First-principles data

Z-phase TaCrN in P4/nmm
functional: SCAN+rVV10
electronic DOS in a window of about ±0.4 eV centered on the Fermi energy: 0.333 states/eV per atom

Pd6Au3In2Sb in Immm, #71
functional: PET-MAD-S 1.6 (machine-learned potential)
remark: without LO-TO splitting
top zone-centre optical mode: 170 cm^-1

Cd6S5Se in P-4m2, #115, zinc substituting for cadmium (site 1 of 3), site fraction 1/12
functional: SevenNet-0 (machine-learned potential)
ΔE_sub: -0.25 eV

BaRh2Zn in R3m, (11-20) surface, 6.6 Å film
functional: HISS+SOC
calculated band gap Eg: 0.00 eV

potassium niobate in R-3, #148
functional: PBEsol+DMFT
max. long-lived d moment (PM state): 0.055 Bohr magnetons
largest instantaneous d-electron local moment: 1.359 Bohr magnetons

Rh4Ni in I4/m, #87, neutral rhodium vacancy defect, calculated in a cell of 30 atoms
functional: HSE06
electronic DOS in a window of about ±0.4 eV centered on the Fermi energy: 1.031 states/eV per atom

Ta3B4 in Immm, #71, tungsten substituting for tantalum (7-fold site), site fraction 1/15
functional: MGGAC
electronic DOS in a window of about ±0.4 eV centered on the Fermi energy: 0.275 states/eV per atom

In3SbS6(010) in P21/m, #11, slab thickness = 5.8 Å
functional: r²SCAN
VBM depth below vacuum: 5.85 eV

Sr3AlO in Pm-3m, #221
functional: PBEsol+D3
ΔHf: -1.22 eV atom⁻¹

GaAl2AsSb2(010) in Cm, #8, slab thickness = 6.4 Å
functional: N12
WF: 4.72 eV

Y4CN(110) in Imma, #74, slab thickness = 7.5 Å
functional: LDA
WF: 2.08 eV

Mg7TiH16 in Fm-3m, #225, neutral native titanium interstitial, calculated in a cell of 24 atoms
functional: LAK
electronic DOS in a window of about ±0.4 eV centered on the Fermi energy: 0.115 states/eV per atom
net spin magnetisation per cell: 1.996 Bohr magnetons
highest spin moment of any atom: 0.851 Bohr magnetons

ZnPS3 in R-3, #148, isolated sheet, 4-layer stack
functional: SevenNet-l3i5+D3(BJ) (machine-learned potential)
cleaving energy: 0.35 J m-2

antimony trisulfide, isolated sheet
functional: r²SCAN
VBM depth below vacuum: 5.50 eV

ordered In0.6Ga0.4P0.2As0.8(010) in Cm, #8, slab thickness = 4.2 Å
functional: optPBE-vdW
VBM depth below vacuum: 5.34 eV

Mg3Nb6O11 in P-3m1, Y substituting for Mg (6-fold site), 1 in 6
functional: r²SCAN+D3(BJ)-ATM
ΔE_sub: -0.22 eV

CsRbCaCl4(100) in I4mm, #107, slab thickness = 10.6 Å
functional: r²SCAN
specific surface energy: 0.19 J m-2

HfZr2TiO8 in C222
functional: rMS-RPBEl
cell volume per atom: 13.8 Å³/atom

Pb3SSe2 in P21/m, (010) surface, 8.5 Å film
functional: r²SCAN+rVV10
calculated minimum direct band gap: 1.559 eV

fluorite neptunium dioxide, tantalum substituting for neptunium, site fraction 1/8
functional: r²SCAN
net spin magnetisation per cell: 22 Bohr magnetons
highest spin moment of any atom: 2.802 Bohr magnetons

silica in I-42d, #122
functional: rMS-RPBEl
calculated largest gap near EF: 6.684 eV
calculated occupied-unoccupied gap: 6.684 eV
measured: SiO2 (quartz, P3121): band gap = 9.0 eV (approximate)

VCoGe in F-43m, P substituting for Ge, 1 in 8
functional: BEEF-vdW
remark: doubtful: the moment doesn't fit the electron count, so bands are partly filled on this k-mesh
net spin magnetisation per cell: 0.719 Bohr magnetons
highest spin moment of any atom: 0.454 Bohr magnetons

Cd2HgZn3Te6 in P31m, #157
functional: PBEsol
cell volume per atom: 31.1 Å³/atom

V2W(10-10) in P-3m1, #164, slab thickness = 3.7 Å
functional: PBEsol
calculated band gap Eg: 0.00 eV